r²SCAN molecular dynamics run on non-crystalline SiO₂ having 1.4 free OH groups per nm² of surface, one impact of a neutral 50 eV Ar atom, incident at 55° from the normal, on a line that passes 1.36 Å from O 3.6 Å below the top and 1.60 Å from O 4.2 Å below the top, slab at 0 K (remark: the total energy wasn't well conserved; one trajectory, not a mean; a learned potential made the glass) finished: largest kinetic energy acquired by a recoiling O atom of the target = 19.61 eV, largest kinetic energy acquired by a recoiling Si atom of the target = 4.36 eV, largest kinetic energy acquired by a recoiling H atom of the target = 0.31 eV